Simulation summary

| formula | case | functional | remark | result |
|---|---|---|---|---|
| α-cristobalite SiO2(101) with 4.9 single silanols per nm² | etch step (*O)2ZrF2 + HF(g) → (*O)ZrF3···*OH (HF adding across the Zr-O back bond; once the site has reacted with 1 HF; Zr in place of the reacting Si atom; the site also has a dative bond to *OH), 1.63 nm² cell | HSE06-D3(BJ)//r2SCAN+rVV10 | not checked against measurements | pre-reaction adsorption energy, negative for a bound state -0.55 eV; E(product) − E(separated reactants) -0.64 eV; reaction energy from the separated reactants to the product, at the best site found -0.73 eV |
| Si0.5Ge0.5(100)-(2×1), with one H on each dimer atom | etch step (*Ge)2(*SiH)GeH + HCl(g) → (*Ge)2(*SiH)GeCl + H2(g) (HCl replacing H), surface area of 1.22 nm² per cell | RPBE//r2SCAN+rVV10 | not checked against measurements; one random arrangement of the alloy | pre-reaction adsorption energy, negative for a bound state 0.14 eV; energy of the separated products relative to the separated reactants -0.56 eV; reaction energy to the adsorbed products, referenced to the separated reactants, excluding desorption -0.54 eV; energy of the desorbed gaseous product relative to its adsorbed state -0.02 eV |
| β-Si3N4(0001) with a NH2 coverage of 6.0 nm⁻² and a NH coverage of 6.0 nm⁻² | etch step (*N)2(*NH)Si(NH2) + H2O(g) → (*N)(*NH)Si(NH2)(OH) + *NH (H2O breaking the Si-N back bond (to *N)), surface area of 1.50 nm² per cell | r2SCAN+rVV10 | not checked against measurements | pre-reaction adsorption energy, negative for a bound state -0.48 eV; E(product) − E(separated reactants) 0.90 eV; reaction energy from the separated reactants to the product, at the best site found -0.06 eV |
| clean silicon (001) surface with a 2×1 reconstruction | reaction SiH3CH3(g) → SiH3* + CH3* (dissociative adsorption; the two halves go to the two atoms of one dimer) at whichever two nearby dimer atoms give the lowest path (bare Si and bare Si), A = 2.36 nm² per surface cell | RPBE//r2SCAN+rVV10 | not checked against measurements | adsorption energy prior to reaction, negative for binding 0.07 eV; energy of the product relative to the separated reactants -1.63 eV |
| H-passivated 4H-SiC(0001) | reaction SiH3(g) + H* → SiH4(g) (abstraction by a radical) at a surface Si atom, A = 0.98 nm² per surface cell | HSE06-D3(BJ)//r2SCAN+rVV10 with a ωB97M-V cluster correction | not checked against measurements | adsorption energy prior to reaction, negative for binding -0.21 eV; reaction energy with both reactants and products at infinite separation 0.00 eV; reaction energy to the adsorbed product state, referenced to the separated reactants, before desorption -0.14 eV; energy needed to release the adsorbed product into the gas phase 0.14 eV |
| F-covered monoclinic HfO2(-111), 18.3 F atoms/nm² | ligand transfer F* + TiCl4 → Cl* + TiFCl3, which hands Cl to a top Hf atom (originally bonded to 5 F and 3 O; already with 1 Cl in place of as many F), surface area of 1.31 nm² per cell | r2SCAN+rVV10 | not checked against measurements; the starting surface has a lower form; the surface is metastable, as it has a lower form | pre-reaction adsorption energy, negative for a bound state -0.60 eV; reaction energy to the adsorbed products, referenced to the separated reactants, excluding desorption -0.25 eV |
| Ru(0001) with an ordered (2×2) adlayer of hcp-site O at θ = 1/4 | reaction Ru(dmbd)(CO)3 → C9H9O3Ru* + H* (dissociative adsorption; dmbd = 2,3-dimethylbutadiene), A = 1.01 nm² per surface cell | RPBE//r2SCAN+rVV10 | not checked against measurements | adsorption energy prior to reaction, negative for binding -0.27 eV; energy of the product relative to the separated reactants 1.54 eV |
| Ir(111), with a quarter layer of O in fcc hollows (2×2) | etch step HCl(g) → Cl (on 1 Ir) + H (on 1 O) (HCl splitting its H-Cl bond, starting over Ir and O), surface area of 1.02 nm² per cell | rev-vdW-DF2//r2SCAN+rVV10 | not checked against measurements | pre-reaction adsorption energy, negative for a bound state -0.50 eV; E(product) − E(separated reactants) -1.04 eV |